Computed values

At the harmonic transition-state theory on rev-vdW-DF2 level, the step HCHO* → HCO* + H* on DMBD-precovered Ru(0001) (1.3 DMBD/nm²) (1.59 nm² cell, dmbd: 2,3-dimethylbutadiene) (remark: this method missed its lab check on clean surfaces' barriers; any barrier to entering the layer is left out) shows a log10 of the reactive sticking coefficient at 300 °C, neglecting site blocking by the layer of 0.0.